{"formula": "Sc3Sb2Te", "sg": "Cmcm", "xc": "DFT-r2SCAN", "bulk modulus B [GPa]": 69}
{"formula": "CoTiTa2O8", "sg": "No. 12", "xc": "r2SCAN+U", "net magnetic moment μ [Bohr magnetons per atom]": 0.00}
{"formula": "BaBi2OF10", "sg": "P1", "case": "no spin", "xc": "r2SCAN+rVV10", "volume [Å3/atom]": 14.8}
{"formula": "CsGe2Cl5", "sg": "No. 31", "xc": "r2SCAN+rVV10", "computed electronic band gap [eV]": 2.94}
{"formula": "HgIn2Se2", "sg": "No. 164", "xc": "r2SCAN+rVV10", "remark": "with spin-orbit coupling", "formation energy ΔEcp relative to the most competing phases [meV per atom]": 53}
{"formula": "AlTiSbO6", "sg": "No. 102", "xc": "r2SCAN+U", "modulus of rigidity [GPa]": 128, "Young modulus [GPa]": 324}
{"formula": "Pt4ZnSi3", "sg": "No. 6", "case": "spin-orbit: if heavy", "xc": "the bands' velocities (r2SCAN, with PBEsol's spin-orbit correction)", "ħω_p (r2SCAN, incl. any SOC correction) [eV]": 4.07}
{"formula": "Ac4IrCSeI", "sg": "No. 156", "case": "spin-orbit: if heavy", "xc": "Eliashberg theory (on r2SCAN's linear response, with PBEsol's spin-orbit correction)", "Tc from the isotropic Eliashberg equations using r2SCAN with any SOC correction applied [K]": 0.0, "anisotropic Migdal–Eliashberg critical temperature Tc (r²SCAN, SOC-corrected where applicable) [K]": 1.0, "electron-phonon mass enhancement parameter λ at the r2SCAN level, after any spin-orbit coupling correction": 0.38, "Allen-Dynes logarithmic average frequency ωln (r2SCAN, any SOC correction included) [meV]": 9.9, "γ (r2SCAN, with SOC correction if any) [mJ/(mol K²)]": 8.15, "λ⟨ω²⟩ [meV²]": 96}
{"formula": "AgMnF6", "sg": "P-1", "xc": "r2SCAN+U", "bulk modulus B [GPa]": 34}
{"formula": "Mg3MnO4", "sg": "No. 221", "case": "temperature: 300", "xc": "Boltzmann equation in r2SCAN+U", "remark": "without scattering by spins", "κl,avg (300 K, phonon BTE, r2SCAN+U) [W/m·K]": 23.96, "r2SCAN+U phonon thermal conductivity at room temperature in the direction of poorest heat conduction [W/m·K]": 24, "lattice thermal conductivity anisotropy κ_max/κ_min at room temperature (r2SCAN+U, BTE)": 1.00}
{"formula": "zinc-blende CdSe", "sg": "F-43m", "case": "temperature: 300, grain: 50", "xc": "DFT-r2SCAN", "κph ∥ c (300 K, BTE, r2SCAN) [W/m·K]": 8.25, "fraction of bulk lattice thermal conductivity retained at a grain size of 50 nm at room temperature (r2SCAN) [%]": 31, "expt.": "CdSe (hexagonal, P63mc): thermal conductivity 6.9 W/(m K) (single crystal, along c, undoped)"}
{"formula": "SiS2", "sg": "I-42d", "xc": "DFT-r2SCAN", "formation energy from the elements [eV atom⁻¹]": -0.74, "expt.": "SiS2 (Ibam): formation enthalpy -250.6 kJ/mol (298 K)"}
{"formula": "LiMgAuAl2O5", "sg": "No. 11", "xc": "r2SCAN with independent particles and HSE06's gap, at long wavelengths", "independent-particle birefringence Δn in the long-wavelength limit": 0.263, "independent-particle refractive index in the long-wavelength limit": 2.17}
{"formula": "RuSi3B4C3 (01-13) surface", "sg": "No. 156", "xc": "DFT-r2SCAN", "remark": "perhaps lowered by a distortion", "γ_surf [J/m2]": 2.62}
{"formula": "TiGe3O8", "sg": "Cmmm", "xc": "DFT-HSE06", "computed minimum direct band gap [eV]": 3.78, "crystallographic density Dx [g/cm³]": 5.71, "formation energy ΔEcp relative to the most competing phases [meV per atom]": 33}
{"formula": "TiMo2C2", "sg": "Cmcm", "xc": "DFT-r2SCAN", "r2SCAN Fermi-surface spread of the superconducting gap Δk, including any spin-orbit correction [%]": 41, "clean-limit London penetration depth (r2SCAN, with any spin-orbit correction) [nm]": 63, "r2SCAN superconducting coherence length in the clean limit, including any spin-orbit correction [nm]": 13, "λep⟨(ħω)²⟩ in r²SCAN, including any correction for spin–orbit coupling [meV²]": 1027, "Allen-Dynes logarithmic average frequency ωln (r2SCAN, any SOC correction included) [meV]": 18.6}
{"formula": "MgHg2Cd2Se5", "sg": "No. 119", "xc": "DFT-HSE06", "computed electronic band gap [eV]": 0.97}
{"formula": "MgCu2Sn", "sg": "No. 194", "xc": "DFT-r2SCAN", "volume [Å3/atom]": 16.3}
{"formula": "lithium nitrate (10-17) surface", "sg": "No. 167", "xc": "DFT-r2SCAN", "γ_surf [J/m2]": 0.27}
{"formula": "Li2BaSiSe4", "sg": "No. 121", "case": "carriers: holes", "xc": "PBEsol, with HSE06's band energies", "hole mobility along the highest-mobility axis (full matrix elements) [cm²/(V s)]": 37, "hole mobility perpendicular to the c axis in a tetragonal, trigonal or hexagonal crystal [cm²/(V s)]": 37, "mobility of holes in the c direction for tetragonal, trigonal or hexagonal symmetry [cm²/(V s)]": 26, "p-type weighted mobility μp(md*/m0)^(3/2) [cm²/(V s)]": 21, "hole transport relaxation time τh [fs]": 14, "abs(S) at nh = 10¹⁸ cm⁻³ (same model) [μV/K]": 420}
{"formula": "RbKNaAlH2F4", "sg": "No. 131", "xc": "DFT-r2SCAN", "net magnetic moment μ [Bohr magnetons per atom]": 0.00}
{"formula": "Na7SBr2", "sg": "No. 123", "xc": "r2SCAN+rVV10", "computed electronic band gap [eV]": 0.00}
{"formula": "Ag2CdSnSe4", "sg": "No. 7", "xc": "DFT-r2SCAN", "volume [Å3/atom]": 28.1}
{"formula": "BePt4S5", "sg": "No. 119", "case": "temperature: 300", "xc": "DFT-r2SCAN", "κph ∥ c (300 K, BTE, r2SCAN) [W/m·K]": 24.19}